DFT results

r²SCAN+rVV10 predicts that Ce-doped monoclinic ZrO2 (P21/c) with 12.5% of cation sites substituted (fully relaxed, single Zr28Ce4O64 SQS) has a density of 5.932 g/cm³ and an effective polar phonon frequency of 330 cm-1.
HSE06-D3(BJ)//r²SCAN+rVV10 gives the reaction NH2(g) + H* → NH3(g) (abstraction by a radical) at a surface C atom at a step's edge on bilayer-stepped 4H-SiC(0001):H surface (surface cell area 2.62 nm²) (remark: not checked against measurements) an adsorption energy before reaction (negative if bound) of -0.22 eV, a reaction energy (from the separated reactants to the separated products) of -0.37 eV, a reaction energy (from the separated reactants to the adsorbed products, before desorption) of -0.63 eV and a desorption energy of the gaseous product of 0.26 eV.
B3LYP-D4/C-PCM with no outer waters gives the aqueous species Fe(H2NSO3)(H2O)5²⁺ (octahedral, sextet, ligand bound by 1 sulfuryl O; ligand, in any protonation state: sulfamate) a O-H bond length of the most positive H of 0.974 Å, a zero-point energy of 436.6 kJ/mol and a coordination number of Fe of 6.
HSE06+rVV10 on r²SCAN+rVV10 geometries gives free-standing monolayer 1H-WS2 with a vacancy of one W and all its six S neighbours (in a periodic sheet of 74 atoms) a highest filled level relative to the vacuum of -5.90 eV and a lowest empty level relative to the vacuum of -5.00 eV.
DFT (r2SCAN) gives wz-ZnO:Li,Y with 16.7% Li and 16.7% Y as percentages of all cation sites (fully relaxed, single Zn32Li8Y8O48 SQS) (remark: not checked against measurements) a longitudinal sound speed along c at open circuit of 5.85 km/s.
transition-state theory on ωB97M-V//r²SCAN+rVV10 gives (cyclopentadienyl)tris(dimethylamido)hafnium adsorbed on a full inhibitor layer of butylamine (bound by BuNH2 → C4H11N*; 1.7 per nm²) on a-Si3N4 with an areal density of 4.3 per nm² for NH2 and 4.3 per nm² for NH (1.16 nm² surface unit cell) (remark: not checked against measurements; one patch of a glass that a learned potential made; the slab has a lower form; with estimated vibrations) a Arrhenius activation energy of molecular desorption (250 °C) of 1.14 eV, a log10 of the rate constant of molecular desorption in s⁻¹ (150 °C) of 5.5, a log10 of the rate constant of molecular desorption in s⁻¹ (250 °C) of 8.2 and a log10 of the rate constant of molecular desorption in s⁻¹ (350 °C) of 9.9.
DFT (LDA) predicts that vacancy-compensated Cd-doped Pca2₁ HfO2, Cd on 9.38% of cation sites and vacancies on 4.69% of O sites (stress-free, one Hf29Cd3O61 SQS, monodomain, 1 = long axis, 3 = polarization direction with fluorite as the nonpolar reference) (remark: not checked against measurements) has an elastic constant C11 of 371 GPa, an elastic constant C22 of 371 GPa, an elastic constant C33 of 367 GPa, an elastic constant C23 of 136 GPa, an elastic constant C13 of 135 GPa and an elastic constant C12 of 158 GPa.
B3LYP-D4/C-PCM predicts that the third transition state in the aqueous cleavage of the Si-O bond of Si(OH)F2-OSiH3 (a cluster model of SiO2) by F⁻ with NH4⁺ (3 further explicit waters, etchant at 1 mol/L, its parts already together, associative path; at this point: 3 H transfers) has a Si-O distance (bond to the leaving group) of 1.807 Å and a magnitude of the imaginary frequency of 512 cm-1.
transition-state theory on optB88-vdW//r²SCAN+rVV10 predicts that the reaction [C6H4N3]* + Hf(NMe2)4 → NMe2* + [C6H4N3]Hf(NMe2)3* (Hf(NMe2)4 = tetrakis(dimethylamido)hafnium) at a full inhibitor layer of benzotriazole (bound by benzotriazole → C6H4N3* + ½ H2; 4.7 per nm²), less one molecule per cell, on bare Cu(111) (1.48 nm² cell, gas at 10 Pa) (remark: not checked against measurements; an unconfirmed saddle; with estimated vibrations) has a log10 of the rate constant of the reaction from the adsorbed state in s⁻¹ (250 °C) of -10.2.
PBE0-D3(BJ) gives gaseous SiMe3I a Si-C distance (centre to ligand) of 1.863 Å, a Si-I distance (centre to ligand) of 2.475 Å, an intrinsic atomic orbital charge on the central Si of 1.06 e and a Bader charge on the central Si of 2.72 e.
DFT (r2SCAN) predicts that a freestanding (111) thin film (t = 4.91 nm) of CoSi2 (#225) (48 atomic planes, Si termination top and bottom, bulk-truncated d_12(Si–Co) = 0.77 Å, 300 K, I ∥ [10-1]) (remark: not checked against measurements) has a ballistic conductance per width (Fermi level shifted by -0.2 eV) of 52.0 G₀/nm, a ballistic conductance per width (Fermi level shifted by -0.1 eV) of 49.5 G₀/nm, a ballistic conductance per width (Fermi level shifted by +0.1 eV) of 44.9 G₀/nm and a ballistic conductance per width (Fermi level shifted by +0.2 eV) of 41.9 G₀/nm.
PBE0-D3(BJ)//ωB97X-D3(BJ) predicts that the gas-phase dissociative electron attachment e⁻ + PhEt → C8H9⁻ (SMILES C[CH]c1ccccc1) + H (parent molecule: ethylbenzene) (remark: not checked against measurements) has a thermochemical threshold energy at 0 K of 2.82 eV.
a collision-limit estimate on CCSD(T)//PBE0-D3(BJ) gives the gas-phase reaction BiH2(SiH3) → BiH2 + SiH3 (remark: not checked against measurements) a log10 of an upper bound on the high-pressure rate constant in s⁻¹ (200 °C) of -6.4, a log10 of an upper bound on the high-pressure rate constant in s⁻¹ (300 °C) of -2.3 and a log10 of an upper bound on the high-pressure rate constant in s⁻¹ (400 °C) of 0.5.
HSE06 on r²SCAN geometries gives an In atom (with a share of the trapped electrons; neighbours O at 2.10, 2.16, 2.27 and 2.47 Å; nearest metal Zn at 2.61 Å; 3.24 Å from the defect) at interstitial H (charge -1; as a hydroxyl; nearest metals In at 2.7 Å, In at 2.8 Å, In at 2.9 Å, In at 3.0 Å and Zn at 3.1 Å) in amorphous In-Ga-Zn oxide (In:Ga:Zn = 3:1:1) (remark: such values missed their lab check, which had only other elements; a learned potential made the glass; metals trap two of the electrons, and in HSE06 such forms are almost never as stable as charge +1; includes a lasting rearrangement of the glass) a quadrupole coupling C_Q of ¹¹⁵In of -428 MHz and a field-gradient asymmetry η of 0.17.
DFT (r2SCAN) gives vacancy-mediated ruthenium diffusion in Rh (#225) (substitutional on the Rh site, paired with V_Rh) (remark: this method missed its lab check on differences between solutes) an activation energy of diffusion with equilibrium vacancies of 3.93 eV and an activation energy of diffusion at a fixed vacancy concentration of 2.08 eV.
PBEsol on r²SCAN geometries predicts that Ag substituting for Nb at the unstable stacking fault for 1/2[1-11] slip on (110) in Nb (#229) (remark: not checked against measurements) has a segregation energy (on the site nearest the fault plane, negative if bound) of 0.107 eV and a segregation energy (on the lowest site near the fault, negative if bound) of 0.080 eV.
HSE06 on r²SCAN geometries predicts that an O atom (bonded to 1 In and 2 Ga; 3.12 Å from the defect) at an O vacancy (charge 0; the missing O was bonded to 1 In and 2 Ga; nearest metals In at 1.5 Å, Ga at 1.8 Å, Ga at 2.5 Å, Ga at 3.4 Å and Ga at 3.7 Å) in amorphous In-Ga oxide (In:Ga = 1:5) (remark: such values missed their lab check; a learned potential made the glass) has a quadrupole coupling C_Q of ¹⁷O of 4.05 MHz.
DFT (r2SCAN) gives a Ga atom (bonded to 4 O; 3.51 Å from the defect) at an O vacancy (charge +2; the missing O was bonded to 1 In and 2 Ga; nearest metals In at 2.3 Å, Ga at 2.5 Å, Zn at 2.9 Å, Ga at 3.1 Å and Ga at 3.5 Å) in InGaZnO4 (amorphous, low density, 5.53 g/cm³) (remark: such values missed their lab check; a learned potential made the glass) a quadrupole coupling C_Q of ⁷¹Ga of 12.3 MHz and a field-gradient asymmetry η of 0.34.
r²SCAN+rVV10 gives an O vacancy near the interface of Si4O5N2 on Si(001) (0.3 Å into the amorphous Si4O5N2 from interface 1, total charge 0, reaction: Si-Si + HCl → Si-Cl + H-Si) (remark: one path at one site in one model; not checked against measurements) an energy of the initial state relative to the neutral site alone and HCl in the gas of -0.43 eV, an energy of the transition state relative to the neutral site alone and HCl in the gas of 1.17 eV and an energy of the final state relative to the neutral site alone and HCl in the gas of -0.36 eV.
hybrid DFT (HSE06) predicts that Mn on Hf's site in monoclinic HfO2 (P21/c) (net spin 5 μB at charge +2 and 4 μB at charge +1) (remark: the spin is unsure; the host itself traps this carrier about as well) has a transition level above valence band (+2/+1) of 0.28 eV and a transition level below conduction band (+2/+1) of 5.44 eV.
r²SCAN+rVV10 predicts that a free-standing (100) film of 6 cation layers cut from β (C2/m) Ga2O3 (indexed on a 12.2 × 3.0 × 5.8 Å cell, 2×1 cell, with 1 × (O replaced by 2 Cl) on each face per 35 Å² cell) (remark: the same calculation in HSE06 missed its lab check; the k-mesh can miss a band edge) has an ionisation energy (from the bulk band edge, mean of both faces) of 9.20 eV.
transition-state theory on ωB97M-V//r²SCAN+rVV10 gives the reaction O-H* + butanal → O-(butanal·H)* on SiOCH, modeled as methylated amorphous SiO2 with 2.8 Si-CH3 and 1.4 OH per nm² (supercell area 1.45 nm², p_gas = 10 Pa) (remark: r2SCAN+rVV10 missed its lab check on sticking probabilities; one patch of a glass that a learned potential made; the product can fall back, so it assumes a further step that takes 1 s; the slab may have a lower form) a log10 of the net rate per site in s⁻¹, ignoring competing reactions (150 °C) of -13.6, a log10 of the net rate per site in s⁻¹, ignoring competing reactions (250 °C) of -11.2, a log10 of the net rate per site in s⁻¹, ignoring competing reactions (350 °C) of -9.6 and a log10 of the net rate per site in s⁻¹, ignoring competing reactions (450 °C) of -9.4.
RPBE//rev-vdW-DF2 gives the CH3C adlayer on Mo/Si-terminated t-MoSi2(110) (1.25 nm² surface supercell) (remark: not checked against measurements) a mean formation energy per adsorbate (0.8 per nm², against CH4(g) and H2(g)) of 1.59 eV, a mean formation energy per adsorbate (3.2 per nm², against CH4(g) and H2(g)) of 1.86 eV, a mean formation energy per adsorbate (5.6 per nm², against CH4(g) and H2(g)) of 2.14 eV, a mean formation energy per adsorbate (6.4 per nm², against CH4(g) and H2(g)) of 2.30 eV and a mean formation energy per adsorbate (7.2 per nm², against CH4(g) and H2(g)) of 2.51 eV.
DFT (PBEsol) gives randomly distributed Al vacancies in Al3Ta (#139) (D0₂₂-type, defect concentration 8% on the aluminum sublattice, 6.2 per 100 sites overall) a shortest distance from Ta to the nearest Ta of 3.61 Å, a shortest distance from Ta to the nearest Al of 2.58 Å and a shortest distance from Al to the nearest Al of 2.62 Å.
r²SCAN+rVV10 predicts that tetragonal ZrO2 (P42/nmc) with Si on 12.5% of cation sites in a layer-by-layer filling of adjacent cation planes normal to the polar phase's b axis (unstrained Zr28Si4O64 supercell) (remark: this method missed its lab check) has a mean static permittivity (at fixed strain) of 28.6, a lowest principal static permittivity (at fixed strain) of 23.7, a middle principal static permittivity (at fixed strain) of 29.5 and a highest principal static permittivity (at fixed strain) of 32.5.
optB88-vdW//rev-vdW-DF2 predicts that the decomposition of chemisorbed or physisorbed C2H2 to surface-bound CHC and H on Al/Rh-terminated RhAl(110) (remark: not checked against measurements) has a reaction energy (each species adsorbed separately) of 0.48 eV.
PW6B95-D3(BJ)//ωB97X-D3(BJ) predicts that the reactant complex (RC) for MoOCl4 + SiH(OSiH3)3 → MoO(Si(OSiH3)3)Cl3 + HCl in the gas phase (singlet; second reactant: a molecular model of a hydride; surface modeled: silica) (remark: not checked against measurements) has an enthalpy at 298 K relative to the separated reactants of -51.0 kJ/mol.
RPBE//rev-vdW-DF2 gives the CH2CH + O → C2H2 + OH reaction with all species adsorbed on Ru(0001) (remark: not checked against measurements) a reaction energy (each species adsorbed separately) of 0.23 eV.
HSEsol predicts that a vacant magnesium site adjacent to the hydrogen interstitial (Vac_Mg–H_i) in MgO (ground-state configuration in each charge state) (remark: not checked against measurements) has a transition level above valence band (+1/0) of 0.19 eV, a pressure coefficient of the transition level's height above the valence band (+1/0) of -4 meV/GPa and a pressure coefficient of the transition level's depth below the conduction band (+1/0) of 68 meV/GPa.
r²SCAN + a Boltzmann size-effect model predicts that L12 Ir3Ta (#221) (monocrystalline with (111) top facet, current flow in the plane of that facet and normal to [10-1], zero surface specularity) (remark: not checked against measurements; its bulk resistivity comes from a calculation that missed its lab check) has a thin-film resistivity at 295 K (5 nm thick) of 20.8 μΩ cm, a thin-film resistivity at 295 K (10 nm thick) of 14.8 μΩ cm and a thin-film resistivity at 295 K (20 nm thick) of 11.4 μΩ cm.
B3LYP-D4/C-PCM predicts that the second transition state in the aqueous cleavage of the Al-N bond of Al(OH)2(H2O)-NHAl(OH)2(H2O) (a cluster model of AlN) by two HF (3 further explicit waters, etchant at 1 mol/L, its parts already together, a path on which the metal first binds the new group; at this point: Al-F forms) has a Al-N distance (bond to the leaving group) of 1.925 Å, a magnitude of the imaginary frequency of 135 cm-1, a Al-F distance (forming bond) of 2.688 Å and an angle between the forming bond and the bond to the leaving group of 163 degrees.
LAK on r²SCAN geometries predicts that an O atom (bonded to 3 In; 3.26 Å from the defect) at an O vacancy holding two H (charge 0; as two H on metals; the missing O was bonded to 4 In; nearest metals In at 2.0 Å, In at 2.2 Å, In at 2.3 Å, In at 2.6 Å and In at 3.7 Å) in amorphous In2O3 (remark: such values missed their lab check; a learned potential made the glass) has a quadrupole coupling C_Q of ¹⁷O of 4.32 MHz.